Simulation summary

a-InGaZnO4 (low density, 4.75 g/cc), hydroxyl's O at interstitial H (charge +1) | LAK with a full core hole on r2SCAN geometries (remark: such values missed their lab check; a learned potential made the glass; some sites aren't minima in HSE06; some sites include a lasting rearrangement of the glass) | average O K-edge NEXAFS onset energy (3 sites each bonded to 2 In and 1 Ga, 0.25 Mb cross-section criterion, 1 eV broadening, aligned using the experimental ZnO peak): 533.66 eV | site-averaged O K-edge XANES onset energy (3 sites with 3 In nearest neighbors, 0.25 Mb cross-section criterion, 1 eV broadening, energy scale aligned with the measured ZnO peak): 533.44 eV | average O K-edge NEXAFS onset energy (3 sites each bonded to 1 In and 1 Ga, 0.25 Mb cross-section criterion, 1 eV broadening, aligned using the experimental ZnO peak): 533.58 eV | photon energy at which the O K-edge absorption cross-section rises to 0.25 Mb (mean of the 4 sites where the absorber is bonded to 1 In, 1 Ga and 1 Zn, 1 eV broadening, calibrated on the experimental ZnO peak): 533.37 eV | average O K-edge NEXAFS onset energy (7 sites each bonded to 1 In and 2 Zn, 0.25 Mb cross-section criterion, 1 eV broadening, aligned using the experimental ZnO peak): 533.32 eV
amorphous In-Zn mixed oxide with a molar In-to-Zn ratio of 2:1, O atom (neighbours Zn at 2.00 Å (which has 4 O), Zn at 2.02 Å (5 O), In at 2.11 Å (6 O), In at 2.19 Å (6 O)), undefected host, quenched structure no. 1, broadening width 1 eV, energies corrected to reproduce the experimental peak in ZnO | r2SCAN with a full core hole (remark: such values missed their lab check; a learned potential made the glass) | O K-edge absorption onset at a cross section of 0.25 Mb: 531.51 eV | spectral centroid Ec of the oxygen K-edge absorption in the range 528 to 548 eV: 538.47 eV | X-ray absorption peak energy Ep (O K edge, 1st of 3 peaks): 532.8 eV | O K-edge absorption peak energy (2nd of 3 peaks): 536.5 eV | energy of the 3rd of 3 peaks in the O K-edge XAS spectrum: 540.0 eV
amorphous Ga-Zn oxide (Ga:Zn = 1:1), mean spectrum of 8 random O atoms, defect-free, quenched sample 2, 1 eV broadening, energy scale calibrated to ZnO's measured peak | LAK with a full core hole on r2SCAN geometries (remark: such values missed their lab check; a learned potential made the glass) | O K-edge absorption onset at a cross section of 0.25 Mb: 532.23 eV | spectral centroid Ec of the oxygen K-edge absorption in the range 528 to 548 eV: 538.72 eV | X-ray absorption peak energy Ep (O K edge, 1st of 2 peaks): 534.2 eV | O K-edge absorption peak energy (2nd of 2 peaks): 537.1 eV
amorphous In-Zn mixed oxide with a molar In-to-Zn ratio of 1:2, O atom (neighbours Zn at 1.93 Å (which has 5 O), Zn at 1.97 Å (4 O), Zn at 1.98 Å (4 O), Zn at 1.98 Å (4 O)), undefected host, quenched structure no. 3, broadening width 1 eV, energies corrected to reproduce the experimental peak in ZnO | LAK with a full core hole on r2SCAN geometries (remark: such values missed their lab check; a learned potential made the glass) | O K-edge absorption onset at a cross section of 0.25 Mb: 532.02 eV | spectral centroid Ec of the oxygen K-edge absorption in the range 528 to 548 eV: 539.11 eV | X-ray absorption peak energy Ep (O K edge, 1st of 5 peaks): 534.1 eV | O K-edge absorption peak energy (2nd of 5 peaks): 537.1 eV | energy of the 3rd of 5 peaks in the O K-edge XAS spectrum: 540.3 eV | E_peak (O K-edge XAS, peak 4 of 5): 542.5 eV